First-principles data

DFT (r2SCAN) gives Cd2SiS4 (space group P-42m, no. 111) a formation energy of -0.77 eV atom⁻¹.

DFT (PBE) predicts that TmMg3 (space group Pm-3m, no. 221) has a mean atomic volume of 24.9 Å3/atom.